Calculated properties

* orthorhombic YFe5B2 in Immm, orthorhombic: DFT (r2SCAN) imaginary dielectric function ε_2 (interband only) at 0.5 eV 52, imaginary dielectric function ε_2 (interband only) at 0.75 eV 41, imaginary dielectric function ε_2 (interband only) at 1 eV 36, imaginary dielectric function ε_2 (interband only) at 1.25 eV 32, imaginary dielectric function ε_2 (interband only) at 1.5 eV 27, imaginary dielectric function ε_2 (interband only) at 2 eV 22